First-principles data

Within r²SCAN+rVV10, P2S3 (diphosphorus trisulfide) in P21/c, no. 14 is found to have a formation energy of -0.19 eV per atom. Measurements on P2S3 (phase not stated) find a formation enthalpy of -19.2 kcal/mol (relative to white phosphorus). Within r²SCAN, Bi2SeS2 in R3m, no. 160 is found to have a formation energy of -0.42 eV per atom.